Calculated properties

Al3B2GaN6 (P3m1) was studied in PBE (remark: doubtful: it includes the strain energy of another functional's geometry), where its ΔHf equals -0.9 eV/atom.